DFT results

compound & space group & method & result \\
\hline
tetragonal Al$_2$NbNi$_8$Rh & P4/mmm, No. 123 & r2SCAN & principal EFG component V$_{zz}$ at the Al site 0.00 ×10²¹ V/m² \\
rhombohedral F$_2$NiTe & R$\bar{3}$m, No. 166 & r²SCAN+U+rVV10 & principal EFG component V$_{zz}$ at the Ni site 0.18 ×10²¹ V/m²; Ni-site field-gradient asymmetry parameter 0.00; absolute value of eQV_zz/h at the nickel nucleus 0.721 MHz; highest nuclear quadrupole resonance frequency of nickel 0.361 MHz; principal EFG component V$_{zz}$ at the Te site -74.6 ×10²¹ V/m²; Te-site field-gradient asymmetry parameter 0.00 \\
tetragonal AgAu$_2$BaGa & I$\bar{4}$m2, No. 119 & r2SCAN & principal EFG component V$_{zz}$ at the Ga site -3.86 ×10²¹ V/m²; Ga-site field-gradient asymmetry parameter 0.00; absolute value of eQV_zz/h at the gallium nucleus 16.0 MHz; highest nuclear quadrupole resonance frequency of gallium 7.99 MHz \\
LiBaCeBr6 & P-31c & r²SCAN+U & principal EFG component V$_{zz}$ at the Li site -0.011 ×10²¹ V/m²; Li-site field-gradient asymmetry parameter 0.00; absolute value of eQV_zz/h at the lithium nucleus 0.010 MHz; highest nuclear quadrupole resonance frequency of lithium 0.005 MHz; principal EFG component V$_{zz}$ at the Ba site -0.98 ×10²¹ V/m²; Ba-site field-gradient asymmetry parameter 0.00 \\